First-principles data

[r2SCAN meta-GGA] amorphous In-Zn oxide (In:Zn = 1:2), Zn atom (bonded to 4 O; 3.30 Å from the defect) at interstitial H (charge +1; as a hydroxyl; nearest metals Zn at 2.4 Å, Zn at 2.5 Å, Zn at 2.6 Å, In at 2.7 Å and Zn at 3.0 Å) (remark: not checked against measurements; a learned potential made the glass; without the cell's charged background, about 0.2 eV higher per unit of positive charge; with the core hole its sign may differ): initial-state Zn 1s binding-energy shift (relative to its element's mean in the defect-free film) = -0.40 eV, initial-state Zn 1s binding-energy shift (relative to the same atom without the defect) = 0.04 eV